Computed values

Within PBEsol, a Sr dopant on a Ga site in GaInO4Zn [#160] (modeled as ordered, charge state q = -1) (remark: its small supercell probably lowers the symmetry) is found to have a separation between the strontium atom and each of its 3 nearest oxygen atoms of 2.24 Å, a Sr–O stretching force constant for the 3 nearest O neighbors of 8.6 eV/Å², a distance between Sr and its 4th closest O neighbour of 2.29 Å, a k_stretch(Sr–O) for the 4th nearest O of 6.2 eV/Å², a distance between Sr and its 5th closest O neighbour of 2.36 Å and a k_stretch(Sr–O) for the 5th nearest O of 4.6 eV/Å².